Simulation summary

| Crystal | System | Theory | Remark | Result |
|---|---|---|---|---|
| 3C-SiC (F-43m) with Pb on 6.25% of the C sites (3.0×10²¹ cm⁻³) | periodic array of neutral dopants, at the undoped r2SCAN lattice, no spin-orbit coupling | r2SCAN meta-GGA | not checked against measurements; the doped cell is a semimetal | v_doped/v_undoped (conduction band velocity, supercell folding corrected, at the filling level for one electron per dopant) 1.03; spectral weight of the unfolded conduction band at the hypothetical EF for n = N_dopant 71 %; lead admixture in the conduction band at the level reached if each dopant gave one electron 9.8 %; site-projected conduction-band weight (replaced atom, before doping, at the level reached with one electron per dopant) 1.5 % |
| GaP (F-43m) with Te on 1.56% of the P sites (3.9×10²⁰ cm⁻³) | periodic array of neutral dopants, at the undoped r2SCAN lattice, no spin-orbit coupling | r2SCAN meta-GGA | not checked against measurements | Fermi-surface band velocity as a fraction of the undoped band's, corrected for folding by the dopant superlattice 1; spectral weight of the unfolded band at the Fermi surface 94 %; tellurium admixture in the band at the Fermi energy 1.7 %; percentage contribution of the replaced atom to the undoped band at the Fermi level 0.6 % |
| Si-substituted InSb (F-43m, 6.25% Si occupancy on the Sb site, 9.0×10²⁰ cm⁻³) | periodically arranged neutral impurities, cell dimensions from r2SCAN+rVV10 for the undoped crystal, no spin-orbit interaction | HSE06 on r2SCAN geometries | not checked against measurements | Fermi-surface band velocity as a fraction of the undoped band's, corrected for folding by the dopant superlattice 1; spectral weight of the unfolded band at the Fermi surface 98 %; silicon admixture in the band at the Fermi energy 3.3 %; percentage contribution of the replaced atom to the undoped band at the Fermi level 4.9 % |
| Sb-doped Zn₂SnO₄ (P₄₁₂₂), 12.5% Sb_Zn, 3.1×10²¹ cm⁻³ | ordered neutral dopants, site CN = 4 (O neighbors), undoped-host lattice (r2SCAN), site sym. 2, w/o SOC | r2SCAN meta-GGA | not checked against measurements; its carriers are neither clearly free nor bound | v_doped/v_undoped (conduction band velocity, supercell folding corrected, at the filling level for one electron per dopant) 0.76; spectral weight of the unfolded conduction band at the hypothetical EF for n = N_dopant 66 %; antimony admixture in the conduction band at the level reached if each dopant gave one electron 11 %; site-projected conduction-band weight (replaced atom, before doping, at the level reached with one electron per dopant) 3.3 % |
| C-substituted InN (P63mc, In-site dopant fraction 1.39%, dopant density 4.5×10²⁰ cm⁻³) | neutral dopants in periodic images, cell of undoped host at r2SCAN, Cs, no SOC | TASK on r2SCAN geometries | not checked against measurements | Fermi-surface band velocity as a fraction of the undoped band's, corrected for folding by the dopant superlattice 0.97; spectral weight of the unfolded band at the Fermi surface 92 %; carbon admixture in the band at the Fermi energy 0.5 %; percentage contribution of the replaced atom to the undoped band at the Fermi level 0.5 % |
| Ta_Sn-doped Zn₂SnO₄ (P₄₁₂₂) at 6.25% Sn-site occupancy, 7.7×10²⁰ cm⁻³ | periodic neutral impurities, r2SCAN lattice of the undoped host, spin-orbit coupling neglected | TASK on r2SCAN geometries | not checked against measurements | Fermi-surface band velocity as a fraction of the undoped band's, corrected for folding by the dopant superlattice 0.98; spectral weight of the unfolded band at the Fermi surface 96 %; tantalum admixture in the band at the Fermi energy 1.2 %; percentage contribution of the replaced atom to the undoped band at the Fermi level 1.5 % |
| Si₃Ge (space group P-4m2) with 4.17% of the Si atoms replaced by Tl (1.5×10²¹ cm⁻³) | ordered alloy host, neutral dopants in a periodic supercell, site with 2 Si and 2 Ge neighbors, lattice fixed at undoped r2SCAN values, C2v site, without spin-orbit coupling | LAK on r2SCAN geometries | not checked against measurements; another form is close in energy, and other methods may prefer it; the band is ill-defined at some k-points; the mass is rough, as the band is strongly mixed | Fermi-surface band velocity as a fraction of the undoped band's, corrected for folding by the dopant superlattice 0.96 |
| InAlP2 (P-4m2) with Mg on 3.12% of the In sites (3.4×10²⁰ cm⁻³) | ordered alloy, periodic array of neutral dopants, at the undoped r2SCAN lattice, no spin-orbit coupling | LAK on r2SCAN geometries | not checked against measurements | Fermi-surface band velocity as a fraction of the undoped band's, corrected for folding by the dopant superlattice 0.96; spectral weight of the unfolded band at the Fermi surface 89 %; magnesium admixture in the band at the Fermi energy 0.6 %; percentage contribution of the replaced atom to the undoped band at the Fermi level 0.5 % |
| P-doped In₂O₃ (Ia-3, 6.25% of In sites substituted, 1.9×10²¹ cm⁻³) | ordered neutral dopants, site CN = 6 (O neighbors), undoped-host lattice (r2SCAN), site sym. 2, w/o SOC | TASK on r2SCAN geometries | not checked against measurements; the host is distorted throughout the cell | Fermi-surface band velocity as a fraction of the undoped band's, corrected for folding by the dopant superlattice 0.97; spectral weight of the unfolded band at the Fermi surface 72 %; phosphorus admixture in the band at the Fermi energy 0.9 %; percentage contribution of the replaced atom to the undoped band at the Fermi level 3.3 % |
| BP (F-43m) with Mg on 3.12% of the B sites (1.3×10²¹ cm⁻³) | periodic array of neutral dopants, at the undoped r2SCAN lattice, no spin-orbit coupling | r2SCAN meta-GGA | not checked against measurements; its carriers are neither clearly free nor bound | relative valence-band velocity after folding correction, at a hole filling of one per dopant 0.82; retained spectral weight of the unfolded valence band at the energy corresponding to one hole per dopant 53 %; valence-band weight on Mg at the depth one hole per dopant would empty the band to 3.3 %; original-atom share of the valence band before doping at the one-hole-per-dopant level 1.4 % |
| α-phase Ga₂O₃ (space group R-3c) with 3.12% of the Ga atoms replaced by Zr (1.3×10²¹ cm⁻³) | periodic neutral impurities, r2SCAN lattice of the undoped host, spin-orbit coupling neglected | r2SCAN meta-GGA | not checked against measurements | Fermi-surface band velocity as a fraction of the undoped band's, corrected for folding by the dopant superlattice 0.95; spectral weight of the unfolded band at the Fermi surface 94 %; zirconium admixture in the band at the Fermi energy 2.3 %; percentage contribution of the replaced atom to the undoped band at the Fermi level 1.6 % |
| GaAlAs₂ (space group P-4m2) with 12.5% of the Ga atoms replaced by Si (1.4×10²¹ cm⁻³) | atomically ordered alloy, neutral dopants on a regular lattice, r2SCAN cell of the dopant-free crystal, SOC off | HSE06 on r2SCAN geometries | not checked against measurements | Fermi-surface band velocity as a fraction of the undoped band's, corrected for folding by the dopant superlattice 1; spectral weight of the unfolded band at the Fermi surface 88 %; silicon admixture in the band at the Fermi energy 11 %; percentage contribution of the replaced atom to the undoped band at the Fermi level 6.1 % |
| cubic BN (F-43m) doped with S on 6.25% of the N sites (5.3×10²¹ cm⁻³) | periodic neutral impurities, r2SCAN lattice of the undoped host, spin-orbit coupling neglected | TASK on r2SCAN geometries | not checked against measurements | Fermi-surface band velocity as a fraction of the undoped band's, corrected for folding by the dopant superlattice 0.94; spectral weight of the unfolded band at the Fermi surface 91 %; sulfur admixture in the band at the Fermi energy 14 %; percentage contribution of the replaced atom to the undoped band at the Fermi level 2.1 % |
| 3C-SiC (space group F-43m) with 1.56% of the C atoms replaced by Se (7.6×10²⁰ cm⁻³) | periodic neutral impurities, r2SCAN lattice of the undoped host, spin-orbit coupling neglected | LAK on r2SCAN geometries | not checked against measurements; the mass is rough, as the band is strongly mixed | Fermi-surface band velocity as a fraction of the undoped band's, corrected for folding by the dopant superlattice 1.01 |
| In2O3 (Ia-3) with Re on 3.12% of the In sites (9.5×10²⁰ cm⁻³) | periodic array of neutral dopants, site beside 6 O, at the undoped r2SCAN lattice, site symmetry -3, no spin-orbit coupling | r2SCAN meta-GGA | not checked against measurements | Fermi-surface band velocity as a fraction of the undoped band's, corrected for folding by the dopant superlattice 0.96; spectral weight of the unfolded band at the Fermi surface 96 %; rhenium admixture in the band at the Fermi energy 2.4 %; percentage contribution of the replaced atom to the undoped band at the Fermi level 1.8 % |
| MoTe₂ (2H polytype, P63/mmc) containing 2.6×10²⁰ Nb atoms per cm³ on 2% of its Mo lattice sites | non-SOC calculation, bulk layered phase, ordered array of charge-neutral dopants, undoped lattice constants from r2SCAN+rVV10 | TASK on r2SCAN+rVV10 geometries | not checked against measurements | Fermi-surface band velocity as a fraction of the undoped band's, corrected for folding by the dopant superlattice 0.95; spectral weight of the unfolded band at the Fermi surface 79 %; niobium admixture in the band at the Fermi energy 4.5 %; percentage contribution of the replaced atom to the undoped band at the Fermi level 1.4 % |
| silicon (space group Fd-3m) with a substitutional titanium concentration of 1.5×10²¹ atoms/cm³ (3.12 at.%) | periodic neutral impurities, r2SCAN lattice of the undoped host, spin-orbit coupling neglected | HSE06 on r2SCAN geometries | not checked against measurements | v_doped/v_undoped (conduction band velocity, supercell folding corrected, at the filling level for one electron per dopant) 0.69; spectral weight of the unfolded conduction band at the hypothetical EF for n = N_dopant 52 %; titanium admixture in the conduction band at the level reached if each dopant gave one electron 48 %; site-projected conduction-band weight (replaced atom, before doping, at the level reached with one electron per dopant) 3.1 % |
| heavily lead-doped 3C-SiC (F-43m, doping concentration 1.5×10²¹ cm⁻³, 3.12% Si-site substitution) | periodic neutral impurities, r2SCAN lattice of the undoped host, spin-orbit coupling neglected | LAK on r2SCAN geometries | not checked against measurements | v_doped/v_undoped (conduction band velocity, supercell folding corrected, at the filling level for one electron per dopant) 0.98; spectral weight of the unfolded conduction band at the hypothetical EF for n = N_dopant 93 %; lead admixture in the conduction band at the level reached if each dopant gave one electron 2.2 %; site-projected conduction-band weight (replaced atom, before doping, at the level reached with one electron per dopant) 2.3 % |
| wurtzite CdSe (P63mc) with Al on 2.78% of the Cd sites (4.9×10²⁰ cm⁻³) | periodic array of neutral dopants, at the undoped r2SCAN+rVV10 lattice, no spin-orbit coupling | LAK on r2SCAN geometries | not checked against measurements | Fermi-surface band velocity as a fraction of the undoped band's, corrected for folding by the dopant superlattice 0.99; spectral weight of the unfolded band at the Fermi surface 97 %; aluminum admixture in the band at the Fermi energy 1.5 %; percentage contribution of the replaced atom to the undoped band at the Fermi level 1.3 % |
| In-site-doped In₂O₃ (Ia-3) with [Sb]/([Sb] + [In]) = 3.12% (9.5×10²⁰ cm⁻³) | ordered neutral dopants, site CN = 6 (O neighbors), undoped-host lattice (r2SCAN), site sym. -3, w/o SOC | HSE06 on r2SCAN geometries | not checked against measurements; another form is close in energy, and other methods may prefer it | Fermi-surface band velocity as a fraction of the undoped band's, corrected for folding by the dopant superlattice 1.03; spectral weight of the unfolded band at the Fermi surface 84 %; antimony admixture in the band at the Fermi energy 6.8 %; percentage contribution of the replaced atom to the undoped band at the Fermi level 1.7 % |
| AlP (space group F-43m) doped with C to 1.5×10²¹ cm⁻³ (6.25% substitution of Al) | periodic neutral impurities, r2SCAN lattice of the undoped host, spin-orbit coupling neglected | LAK on r2SCAN geometries | not checked against measurements | v_doped/v_undoped (conduction band velocity, supercell folding corrected, at the filling level for one electron per dopant) 0.80; spectral weight of the unfolded conduction band at the hypothetical EF for n = N_dopant 63 %; carbon admixture in the conduction band at the level reached if each dopant gave one electron 14 %; site-projected conduction-band weight (replaced atom, before doping, at the level reached with one electron per dopant) 3.6 % |
| Hg-substituted GaSb (F-43m, 3.12% Hg occupancy on the Ga site, 5.5×10²⁰ cm⁻³) | periodically arranged neutral impurities, cell dimensions from r2SCAN+rVV10 for the undoped crystal, no spin-orbit interaction | r2SCAN meta-GGA | not checked against measurements | Fermi-surface band velocity as a fraction of the undoped band's, corrected for folding by the dopant superlattice 0.99; spectral weight of the unfolded band at the Fermi surface 87 %; mercury admixture in the band at the Fermi energy 3.1 %; percentage contribution of the replaced atom to the undoped band at the Fermi level 0.7 % |
| Zn2SnO4 (P4122) with Si on 25% of the Sn sites (3.1×10²¹ cm⁻³) | periodic array of neutral dopants, at the undoped r2SCAN lattice, no spin-orbit coupling | r2SCAN meta-GGA | not checked against measurements | v_doped/v_undoped (conduction band velocity, supercell folding corrected, at the filling level for one electron per dopant) 0.99; spectral weight of the unfolded conduction band at the hypothetical EF for n = N_dopant 92 %; silicon admixture in the conduction band at the level reached if each dopant gave one electron 1.2 %; site-projected conduction-band weight (replaced atom, before doping, at the level reached with one electron per dopant) 5.5 % |
| 2H-WSe₂ (P63/mmc) with 6.25% of the Se atoms replaced by O (2.0×10²¹ cm⁻³) | non-SOC calculation, bulk layered phase, ordered array of charge-neutral dopants, undoped lattice constants from r2SCAN+rVV10 | LAK on r2SCAN+rVV10 geometries | not checked against measurements | v_doped/v_undoped (conduction band velocity, supercell folding corrected, at the filling level for one electron per dopant) 0.82; spectral weight of the unfolded conduction band at the hypothetical EF for n = N_dopant 72 %; oxygen admixture in the conduction band at the level reached if each dopant gave one electron 1.9 %; site-projected conduction-band weight (replaced atom, before doping, at the level reached with one electron per dopant) 2.3 % |
| 3C-SiC (F-43m) with V on 3.12% of the Si sites (1.5×10²¹ cm⁻³) | periodic array of neutral dopants, at the undoped r2SCAN lattice, site symmetry -42m, no spin-orbit coupling | r2SCAN meta-GGA | not checked against measurements; another form is close in energy, and other methods may prefer it | v_doped/v_undoped (conduction band velocity, supercell folding corrected, at the filling level for one electron per dopant) 0.83; spectral weight of the unfolded conduction band at the hypothetical EF for n = N_dopant 76 %; vanadium admixture in the conduction band at the level reached if each dopant gave one electron 26 %; site-projected conduction-band weight (replaced atom, before doping, at the level reached with one electron per dopant) 2.3 % |
| InN (P63mc) with C on 6.25% of the In sites (2.0×10²¹ cm⁻³) | periodic array of neutral dopants, at the undoped r2SCAN lattice, site symmetry m, no spin-orbit coupling | TASK on r2SCAN geometries | not checked against measurements; the host is distorted throughout the cell; the mass is rough, as the band is strongly mixed | Fermi-surface band velocity as a fraction of the undoped band's, corrected for folding by the dopant superlattice 0.83 |
| InGaZnO4 (R3m) with Te on 11.1% of the Ga sites (1.4×10²¹ cm⁻³) | crystal with Ga and Zn in separate layers, periodic array of neutral dopants, at the undoped r2SCAN lattice, site symmetry m, no spin-orbit coupling | HSE06 on r2SCAN geometries | not checked against measurements; another form is close in energy, and other methods may prefer it | v_doped/v_undoped (conduction band velocity, supercell folding corrected, at the filling level for one electron per dopant) 0.94; spectral weight of the unfolded conduction band at the hypothetical EF for n = N_dopant 77 %; tellurium admixture in the conduction band at the level reached if each dopant gave one electron 5.6 %; site-projected conduction-band weight (replaced atom, before doping, at the level reached with one electron per dopant) 1.8 % |
| In2O3 (Ia-3) with Mo on 1.56% of the In sites (4.8×10²⁰ cm⁻³) | periodic array of neutral dopants, site beside 6 O, at the undoped r2SCAN lattice, site symmetry -3, no spin-orbit coupling | LAK on r2SCAN geometries | not checked against measurements; another form is close in energy, and other methods may prefer it; dopant states pin the Fermi level, so the carrier count is an estimate | band velocity relative to the undoped band's (corrected for the array's band folding, conduction band, at the level that 0.5 electrons per dopant would reach) 0.97; spectral weight kept by the unfolded band (conduction band, at the level that 0.5 electrons per dopant would reach) 95 %; share of the band on Mo (conduction band, at the level that 0.5 electrons per dopant would reach) 2.9 %; share of the band on the replaced atom before doping (conduction band, at the level that 0.5 electrons per dopant would reach) 1.0 % |
| AlAs (space group F-43m) doped with Se to 1.4×10²¹ cm⁻³ (6.25% substitution of As) | periodic neutral impurities, r2SCAN lattice of the undoped host, spin-orbit coupling neglected | r2SCAN meta-GGA | not checked against measurements | Fermi-surface band velocity as a fraction of the undoped band's, corrected for folding by the dopant superlattice 1.01; spectral weight of the unfolded band at the Fermi surface 97 %; selenium admixture in the band at the Fermi energy 4.2 %; percentage contribution of the replaced atom to the undoped band at the Fermi level 2.2 % |
| InGaZnO4 (R3m) with Ta on 11.1% of the Zn sites (1.4×10²¹ cm⁻³) | crystal with Ga and Zn in separate layers, periodic array of neutral dopants, at the undoped r2SCAN lattice, site symmetry m, no spin-orbit coupling | HSE06 on r2SCAN geometries | not checked against measurements; another form is close in energy, and other methods may prefer it | Fermi-surface band velocity as a fraction of the undoped band's, corrected for folding by the dopant superlattice 1.04; spectral weight of the unfolded band at the Fermi surface 96 %; tantalum admixture in the band at the Fermi energy 1.5 %; percentage contribution of the replaced atom to the undoped band at the Fermi level 1.2 % |
| MoS₂ (2H polytype, P63/mmc) containing 7.7×10²⁰ C atoms per cm³ on 2.08% of its S lattice sites | non-SOC calculation, bulk layered phase, ordered array of charge-neutral dopants, undoped lattice constants from r2SCAN+rVV10 | HSE06 on r2SCAN+rVV10 geometries | not checked against measurements | relative valence-band velocity after folding correction, at a hole filling of one per dopant 0.79; retained spectral weight of the unfolded valence band at the energy corresponding to one hole per dopant 84 %; valence-band weight on C at the depth one hole per dopant would empty the band to 1.4 %; original-atom share of the valence band before doping at the one-hole-per-dopant level 0.7 % |
| 2H-WSe2 (P63/mmc) with Re on 2% of the W sites (3.2×10²⁰ cm⁻³) | bulk layered crystal, periodic array of neutral dopants, at the undoped r2SCAN+rVV10 lattice, site symmetry mm2, no spin-orbit coupling | LAK on r2SCAN+rVV10 geometries | not checked against measurements; another form is close in energy, and other methods may prefer it | v_doped/v_undoped (conduction band velocity, supercell folding corrected, at the filling level for one electron per dopant) 0.94; spectral weight of the unfolded conduction band at the hypothetical EF for n = N_dopant 80 %; rhenium admixture in the conduction band at the level reached if each dopant gave one electron 5.2 %; site-projected conduction-band weight (replaced atom, before doping, at the level reached with one electron per dopant) 1.3 % |